With r2SCAN, we obtain for La2AgAuIn4 in Amm2 a formation energy of -0.60 eV/atom.